[PBEsol on HSE06 geometries] monoclinic HfO2, W_{Hf}, charge +1, spin 1/2, about C1 symmetry, nucleus: Hf with 7 O at 2.04 to 2.28 Å, 3.41 Å from the atom with the most spin: spin density integrated over the atom's Voronoi cell = 0.010 electrons
[PBE0-D3(BJ)/SMD//B3LYP-D4] the aqueous cleavage of the Si-O bond of SiF2-O in the ring SiF2O(SiH2O)2 (a cluster model of strained SiO2) by water, 3 further explicit waters, in pure water, associative path (remark: this method missed its lab check; the change with temperature is unreliable): common logarithm of the transition-state theory (TST) rate per bond per second in pure water at 80 °C = 5.7, common logarithm of the transition-state theory (TST) rate per bond per second in pure water at 160 °C = 5.6
[r²SCAN] Mn-segregated Cu(111)/wz-AlN(000-1) coincidence interface, N-terminated, solute coverage 1 atom per 0.72 nm², 13:9 coincidence cell, 13.9° rotation, AlN strained -2.2% and -2.2% (remark: not checked against measurements; an idealized interface, with no sites tried inside the AlN; the fracture surfaces are metastable; the conductor would break within itself first; includes a transfer of charge that parted faces wouldn't have): E_seg^FS, solute from a bulk substitutional site in Cu to the AlN fracture surface (negative = binding) = -2.90 eV
[transition-state theory on r²SCAN+rVV10] hydroxylated α-cristobalite SiO2(101) (4.9 OH/nm², single silanols), etch step (*O)3Si(NH2) + H2O(g) → (*O)3Si(OH) + NH3(g) (H2O replacing NH2), 1.63 nm² supercell (remark: this method missed its lab check on barriers): base-10 logarithm of the reaction rate in s⁻¹ per unoccupied site, starting from the gaseous reactant at 1 Torr and 250 °C = -4.1, base-10 logarithm of the reaction rate in s⁻¹ per unoccupied site, starting from the gaseous reactant at 1 Torr and 600 °C = -1.3, log10 of the elementary-step rate constant in s⁻¹ from the adsorbed state at T = 25 °C = -9.8, log10 of the elementary-step rate constant in s⁻¹ from the adsorbed state at T = 250 °C = 0.2, log10 of the elementary-step rate constant in s⁻¹ from the adsorbed state at T = 600 °C = 5.5